DFT results

PBEsol on HSE06 geometries gives a carbon–titanium defect pair (CO–TiHf) in monoclinic HfO2 (charge -1, spin 1/2, on the O site with 4 Hf at a mean 2.20 Å, about C1 symmetry, nucleus: Ti with 6 O at 1.93 to 2.36 Å and 1 C at 1.98 Å, part of the defect, 1.98 Å from the atom with the most spin) (remark: not checked against measurements; this charge is never the stable one) a nuclear quadrupole coupling constant CQ of ⁴⁷Ti of -54.8 MHz.